clean W(110), reaction [C4H9S]* + Mo(NMe2)4 → NMe2* + [C4H9S]Mo(NMe2)3 (Mo(NMe2)4 = tetrakis(dimethylamido)molybdenum) at a full inhibitor layer of butanethiol (bound by BuSH → C4H9S* + ½ H2; 6.1 per nm²), less one molecule per cell,, lateral cell area 1.48 nm², under 10 Pa of gas by transition-state theory on optB88-vdW//r2SCAN+rVV10 (remark: not checked against measurements; from a constrained structure, not a true saddle; the reference layer relaxed to a lower form; with estimated vibrations) → log10 of the rate constant of the reaction from the adsorbed state in s⁻¹ (250 °C) -46.7
bare TiN(100), reaction [C4H9S]* + Ru(EtCp)(NC4H4) → EtCp* + [C4H9S]Ru(NC4H4) (Ru(EtCp)(NC4H4) = (ethylcyclopentadienyl)(pyrrolyl)ruthenium) at a full inhibitor layer of butanethiol (bound by BuSH → C4H9S* + ½ H2; 5.6 per nm²), 1.78 nm² cell by optB88-vdW//r2SCAN+rVV10 (remark: not checked against measurements; from a constrained structure, not a true saddle; the reference layer relaxed to a lower form) → transition-state energy (relative to the separated reactants) 8.06 eV
clean Ru(0001), reaction Rh(acac)3 → Rh(acac)2* + acac* (Rh(acac)3 = tris(acetylacetonato)rhodium) at a full inhibitor layer of aniline (bound by aniline → C6H6N* + ½ H2; 1.9 per nm²), 1.57 nm² supercell by optB88-vdW//r2SCAN+rVV10 (remark: not checked against measurements) → transition-state energy (relative to the separated reactants) 1.15 eV, activation barrier (from the adsorbed state) 2.32 eV, shift of the transition-state energy by the inhibitor (inhibited less uninhibited surface, each at its best site) 3.68 eV, reaction energy (from the separated reactants to the adsorbed products) -0.22 eV
amorphous HfO2 with 6.7 OH per nm², reaction Hf(NMe2)4 → HfC8H24N4(H)* (in which the surface's O-H bond parts, with what it took from the surface in brackets; Hf(NMe2)4 = tetrakis(dimethylamido)hafnium) at a full inhibitor layer of benzotriazole (bound by benzotriazole + OH* → C6H4N3* + H2O; 4.2 per nm²), 1.19 nm² cell by r2SCAN+rVV10 (remark: not checked against measurements; one patch of a glass that a learned potential made; the inhibitors move aside, over an unknown barrier) → transition-state energy (relative to the separated reactants) 1.38 eV, activation barrier (from the adsorbed state) 2.24 eV
amorphous MoO₃ with 4.1 OH/nm² (model of the native oxide on Mo), reaction O-H* + MoCl5 → O-MoCl4* + HCl at a full inhibitor layer of acetic acid (bound by AcOH + OH* → C2H3O2* + H2O; 4.1 per nm²), less one molecule per cell,, 1.46 nm² supercell by optB88-vdW//r2SCAN+rVV10 (remark: not checked against measurements; a structure isn't fully relaxed; from a constrained structure, not a true saddle; one patch of a glass that a learned potential made; the products lie above the transition state; the reference layer relaxed to a lower form) → transition-state energy (relative to the separated reactants) -0.65 eV, shift of the transition-state energy by the inhibitor (inhibited less uninhibited surface, each at its best site) -0.21 eV
α-cristobalite SiO2(101) with 4.9 NH2 per nm², (cyclopentadienyl)tris(dimethylamido)hafnium adsorbed, 1.63 nm² cell by HSE06-D3(BJ)//r2SCAN+rVV10 (remark: not checked against measurements; the slab has a lower form; the surface is metastable, as it has a lower form) → molecular adsorption energy (negative if bound) -0.95 eV
Cu(100) with 0.5 ML Cl in fourfold hollows, c(2×2), reaction MoO2Cl2 → MoO2Cl2 (which only trades Cl with the surface, and is left with no bond to it), lateral cell area 1.01 nm², under 10 Pa of gas by transition-state theory on r2SCAN+rVV10 (remark: this method missed its lab check on sticking probabilities; a higher saddle may lie on the way; the saddle may be that of another motion) → Arrhenius activation energy of the reaction from the adsorbed state (250 °C) 0.62 eV, log10 of the prefactor of the reaction from the adsorbed state in s⁻¹ (250 °C) 11.5, log10 of the rate constant of the reaction from the adsorbed state in s⁻¹ (250 °C) 5.6, log10 of the forward rate per site in s⁻¹, ignoring the reverse reaction (250 °C) -3.5
bare Mo(110), tris(tert-butoxy)(hydroxy)silane adsorbed on a full inhibitor layer of aniline (bound by aniline → C6H6N* + ½ H2; 2.6 per nm²), 1.54 nm² cell by r2SCAN+rVV10 → shortest distance from the molecule's O to an inhibitor's H 2.18 Å, height of the precursor's Si above the undisturbed layer's top heavy atom 3.9 Å, net Bader charge of the adsorbed molecule -0.02 e
amorphous Si3N4 with 4.3 NH2 and 4.3 NH per nm², reaction [C6H5O]* + HfCl4 → Cl* + [C6H5O]HfCl3 at a full inhibitor layer of phenol (bound by phenol → C6H5O* + H*; 1.7 per nm²), less one molecule per cell,, 1.16 nm² cell by optB88-vdW//r2SCAN+rVV10 (remark: not checked against measurements; an unconfirmed saddle; its edge-sharing tetrahedra may be unusually reactive; one patch of a glass that a learned potential made; the slab has a lower form) → transition-state energy (relative to the separated reactants) 0.14 eV, activation barrier (from the adsorbed state) 2.14 eV
a-TiO₂ at 4.1 OH nm⁻² with surface-bound O-Ru(C₆H₆)(chd·H)* from the Ru(C₆H₆)(chd) + O-H* step that moves H onto chd, reaction Ru(C6H6)(chd·H)* + H2 → RuH(C6H6)(chd·H)* + H* (with that H on an atom that held the fragment), lateral cell area 1.46 nm², under 10 Pa of gas by transition-state theory on r2SCAN+rVV10 (remark: not checked against measurements; a by-product's leaving isn't counted; a lower path may exist; a product has no bond to the surface, and might desorb; one patch of a glass that a learned potential made; other bonds change too; the product can fall back, so it assumes a further step that takes 1 s; with estimated vibrations) → log10 of the net rate per site in s⁻¹, ignoring competing reactions (150 °C) -9.2, log10 of the net rate per site in s⁻¹, ignoring competing reactions (250 °C) -9.1, log10 of the net rate per site in s⁻¹, ignoring competing reactions (350 °C) -9.1, log10 of the net rate per site in s⁻¹, ignoring competing reactions (450 °C) -9.1
pristine Si–Co–Si trilayer-terminated CoSi₂(111), reaction C5H14NSi* → CH3* + C4H11NSi* at a full inhibitor layer of (dimethylamino)trimethylsilane (bound by SiMe3(NMe2) → SiC5H14N* + H*; 2.7 per nm²), 1.10 nm² supercell by transition-state theory on rev-vdW-DF2//r2SCAN+rVV10 (remark: r2SCAN+rVV10 missed its lab check on layers' densities and losses; the products may lie far above their lowest places; with estimated vibrations) → log10 of the reverse rate constant in s⁻¹ (250 °C) -7.0